Calculated properties

The Hf<sub>Al</sub>-Hf<sub>Al</sub> complex in wurtzite AlN in No. 186 (charge -1, spin 1/2, about Cs symmetry, nucleus: N with 2 Al at 1.77 to 1.83 Å and 2 Hf at 2.09 Å, 2.09 Å from the atom with the most spin) was studied in HSE06 (remark: the sign means little, as η is near 1), where its quadrupole coupling eQVzz/h of ¹⁴N equals -0.77 MHz and its field-gradient asymmetry η equals 0.91.